DFT results

compound, system, theory, remark, result
fcc Ir(111) / 4 atomic planes of CsCl-type NiAl(110) / fcc Ir(111) junction, "listed from the bottom up, matched at 13:7:13 surface cells, strained by up to 1.8%, close-packed rows parallel, the two leads twinned", r2SCAN meta-GGA, an idealized interface, interfacial interlayer distance at the lower Ir/NiAl interface 2.16 angstrom; d_min(Ir-Al) between the bottom Ir and the NiAl 2.49 angstrom; d_min(Ir-Ni) between the bottom Ir and the NiAl 2.55 angstrom
bcc Mo(110) / 1 atomic plane of bcc Ta(110) / bcc Mo(110) junction, "listed bottom to top, strain ≤ 3.1%, close-packed rows parallel", r2SCAN meta-GGA, an idealized interface, plane-to-plane distance from the lowest tantalum layer to the molybdenum layer directly beneath it 2.28 angstrom; shortest Mo–Ta distance across the interface between the lower Mo and the Ta layer 2.79 angstrom